Sc2PtGe2 (P4/mbm) by r2SCAN meta-GGA => N_3d(EF) of Sc in states/(eV·Sc atom) 0.64, N_5d(EF) of Pt in states/(eV·Pt atom) 0.23, N_4s(EF) of Ge in states/(eV·Ge atom) 0.026, N_4p(EF) of Ge in states/(eV·Ge atom) 0.11